Calculated properties

DFT (r2SCAN) predicts that Sr3Mg5Zn6 (Immm) has a 450 nm reflectance of 61 %, a 550 nm reflectance of 65 %, a 633 nm reflectance of 66 % and a 650 nm reflectance of 67 %.
DFT (r2SCAN) predicts that LaNiAl4Ge2 (R-3m) has a 450 nm reflectance of 47 %, a 550 nm reflectance of 50 %, a 633 nm reflectance of 50 % and a 650 nm reflectance of 49 %.
DFT (r2SCAN) predicts that Y2Au2Zn (P4/mbm) has a 450 nm reflectance of 42 %, a 550 nm reflectance of 50 %, a 633 nm reflectance of 63 % and a 650 nm reflectance of 65 %.
r2SCAN+rVV10 gives Y2BiAs (R-3m) a 450 nm reflectance of 38 %, a 550 nm reflectance of 34 %, a 633 nm reflectance of 36 % and a 650 nm reflectance of 37 %.
DFT (r2SCAN) predicts that La3Rh4Sn4 (Immm) has a 450 nm reflectance of 50 %, a 550 nm reflectance of 50 %, a 633 nm reflectance of 52 % and a 650 nm reflectance of 53 %.
DFT (r2SCAN) gives PdGa3 (Cmcm) a 450 nm reflectance of 71 %, a 550 nm reflectance of 65 %, a 633 nm reflectance of 64 % and a 650 nm reflectance of 64 %.
DFT (r2SCAN) gives RuRhPt2 (R3m) a 450 nm reflectance of 75 %, a 550 nm reflectance of 78 %, a 633 nm reflectance of 80 % and a 650 nm reflectance of 81 %.
DFT (r2SCAN) predicts that NbNiB (Cmcm) has a 450 nm reflectance of 52 %, a 550 nm reflectance of 55 %, a 633 nm reflectance of 56 % and a 650 nm reflectance of 57 %.
DFT (r2SCAN) gives Ti3Ru5P4 (Pm) a 450 nm reflectance of 54 %, a 550 nm reflectance of 56 %, a 633 nm reflectance of 56 % and a 650 nm reflectance of 56 %.
DFT (r2SCAN) predicts that Co5PdPt2 (I4/mmm) has a 450 nm reflectance of 64 %, a 550 nm reflectance of 66 %, a 633 nm reflectance of 66 % and a 650 nm reflectance of 66 %.
r2SCAN+rVV10 gives ordered In2.5Ga0.5Bi (Pbam) a 450 nm reflectance of 84 %, a 550 nm reflectance of 84 %, a 633 nm reflectance of 83 % and a 650 nm reflectance of 83 %.
DFT (r2SCAN) predicts that ZrCuGeAs (P4/nmm) has a 450 nm reflectance of 52 %, a 550 nm reflectance of 57 %, a 633 nm reflectance of 59 % and a 650 nm reflectance of 59 %.